Calculated properties

Calculations on the (100) face of yttrium nickel borocarbide (YNi2B2C) [I4/mmm] (film thickness 3.5 Å) with PBE yield a surface energy σ of 2.06 J m-2.

With PBEsol, we obtain for MgZnO2(11-20) [R-3m] (film thickness 7.5 Å) a surface energy σ of 1.92 J m-2.

Calculations on orthorhombic lithium indium diselenide(010) (film thickness 8.4 Å) with PBEsol yield a surface energy σ of 0.40 J m-2.

Calculations on IrCoSi2(001) [P2_1] (film thickness 13.9 Å) with PET-OMat-S (machine-learned potential) yield a surface energy σ of 1.40 J m-2.

With MACE-MPA-0 (machine-learned potential), we obtain for YAgTe2(100) [P-42_1m] (film thickness 13.8 Å) a surface energy σ of 0.36 J m-2.

Calculations on the (110) surface of Ru2ZnGe [P4/mmm] (6.3 Å film) with r2SCAN yield a surface energy σ of 1.72 J m-2.

With PBEsol, we obtain for the (110) surface of SnIrO4 [I41md] (9.3 Å film) a surface energy σ of 1.57 J m-2.

With PBEsol, we obtain for the (11-20) surface of HgMg3S2Te2 [P3m1] (8.6 Å film) a surface energy σ of 0.27 J m-2.

With PBE, we obtain for ScAg2(001) [I4/mmm] (film thickness 9.0 Å) a surface energy σ of 1.26 J m-2.

With MACE-MPA-0 (machine-learned potential), we obtain for TiVO4(010) [Pc] (film thickness 4.6 Å) a surface energy σ of 0.70 J m-2.

With rSCAN, we obtain for zinc-blende magnesium selenide(110) [F-43m] (film thickness 12.6 Å) (remark: doubtful: it includes the strain energy of another functional's geometry) a surface energy σ of 0.53 J m-2.

Calculations on corundum-type gallium oxide(0001) (film thickness 13.4 Å) with PBEsol yield a surface energy σ of 1.10 J m-2.

With PBEsol, we obtain for ZnGePAs(11-20) [R3m] (film thickness 5.9 Å) a surface energy σ of 0.76 J m-2.

With PBE, we obtain for RuCoAl4(11-20) [R-3m] (film thickness 8.1 Å) a surface energy σ of 1.47 J m-2.

Calculations on Ti2SiGe(010) [C2/m] (film thickness 7.3 Å) with r2SCAN (remark: doubtful: it includes the strain energy of another functional's geometry) yield a surface energy σ of 1.72 J m-2.

Calculations on α-cristobalite silica(100) [P4_32_12] (film thickness 10.2 Å) with non-SCC DFTB (tight binding) yield a surface energy σ of 1.10 J m-2. When SiO2 (amorphous) is measured, the mean surface energy is 0.259 J/m² (296 K, heat of solution).

With WC, we obtain for the (10-10) face of cadmium sulfide (CdS) [P6_3mc] (film thickness 7.3 Å) a surface energy σ of 0.48 J m-2.

With PBEsol, we obtain for SrSnO2(010) [P2_1/m] (film thickness 4.4 Å) a surface energy σ of 0.30 J m-2.

Calculations on the (11-20) face of magnesium germanium nitride (MgGeN2) [R3m] (film thickness 9.6 Å) with PBE (remark: doubtful: it includes the strain energy of another functional's geometry) yield a surface energy σ of 1.11 J m-2.

With AM05, we obtain for NbMo(100) [Cmmm] (film thickness 9.6 Å) (remark: doubtful: it includes the strain energy of another functional's geometry) a surface energy σ of 3.51 J m-2.

With WC, we obtain for the (0001) surface of dhcp Al [P63/mmc] (16.4 Å film) (remark: doubtful: it includes the strain energy of another functional's geometry) a surface energy σ of 0.96 J m-2. Measurements on Al (Fm-3m) find a mean surface energy of 0.98 J/m² (solid-vapor surface).

Calculations on stannite copper cadmium germanium selenide(100) [I-42m] (film thickness 5.7 Å) with PBEsol yield a surface energy σ of 0.66 J m-2.

Calculations on InGaAlP3(11-20) [P3m1] (film thickness 5.9 Å) with PBE (remark: doubtful: it includes the strain energy of another functional's geometry) yield a surface energy σ of 0.77 J m-2.

Calculations on Pt2NiCd(010) [C2/m] (film thickness 8.3 Å) with PBE yield a surface energy σ of 1.60 J m-2.